Calculated properties

the study of a defect (r2SCAN, against HSE06's band edges) gives Pd on Si's site in 2H-SiC (space group P63mc) an E_form (mid-gap Fermi level, growth conditions favoring the defect) of 5.67 eV.